- Zr₃VN₄ [P4/mmm, tetragonal]: LDA D(E) averaged from about 0.4 eV below to about 0.4 eV above EF 0.339 states/eV per atom, maximum spin magnetic moment on a single atom 1.749 μB
- TiOsP [P31m, trigonal]: r2SCAN D(E) averaged from about 0.4 eV below to about 0.4 eV above EF 0.554 states/eV per atom
- Nb₄AsP₃ [C2, monoclinic]: r2SCAN+rVV10 D(E) averaged from about 0.4 eV below to about 0.4 eV above EF 0.230 states/eV per atom
- Nb₂Mo₂S₅Se₃ [P3m1, trigonal]: rev-vdW-DF2 (remark: doubtful) D(E) averaged from about 0.4 eV below to about 0.4 eV above EF 0.388 states/eV per atom
- NbWS₄ [P6̄m2, hexagonal], neutral interstitial H (Hᵢ), 24-atom host supercell: revPBE D(E) averaged from about 0.4 eV below to about 0.4 eV above EF 0.269 states/eV per atom
- Ni₇Ag [Fm3̄m, cubic], neutral vacant Ni site (Va_{Ni}) (next to 2 Ag and 10 Ni), 32-atom host supercell: r2SCAN D(E) averaged from about 0.4 eV below to about 0.4 eV above EF 1.172 states/eV per atom, spin polarisation in the vicinity of the Fermi level -74.55 %, total spin moment per cell 19.28 μB, maximum spin magnetic moment on a single atom 0.821 μB
- Ta₂VB₆ [R3̄m, rhombohedral], neutral Ta on the vanadium site (Ta_{V}), 36-atom host supercell: PBE D(E) averaged from about 0.4 eV below to about 0.4 eV above EF 0.376 states/eV per atom
- ZrHfCN [R3m], W substituting for Zr, 25% W: PBEsol D(E) averaged from about 0.4 eV below to about 0.4 eV above EF 0.276 states/eV per atom
- GeSi9C4 [Cm], neutral Si vacancy (site 5 of 9), 42-atom cell: PBEsol D(E) averaged from about 0.4 eV below to about 0.4 eV above EF 0.139 states/eV per atom
- PtPdNi₂SiGe₃ [Pm, monoclinic]: r2SCAN D(E) averaged from about 0.4 eV below to about 0.4 eV above EF 0.333 states/eV per atom, ΔH_mix relative to PtPdNi₂Ge₄ (Pm) and PtPdNi₂Si₄ (Pm) 7.675 meV/atom
- TaMo₃S₆Se₂ [Pm, monoclinic], As incorporated on the S sublattice (As_{S}) (site 1 of 6), with 16.7% arsenic: PBE+D3(BJ) D(E) averaged from about 0.4 eV below to about 0.4 eV above EF 0.366 states/eV per atom
- Ag₃Zn₃Sn₂ [Pmm2, orthorhombic], Bi incorporated on the Sn sublattice (Bi_{Sn}) (site 2 of 2), site fraction 1/8: PBE D(E) averaged from about 0.4 eV below to about 0.4 eV above EF 0.314 states/eV per atom